{"compound": "ordered In0.5Ga0.5Te", "space_group": "Pbca, #61", "method": "DFT (r2SCAN)", "mean atomic volume [A^3/atom]": 34.6}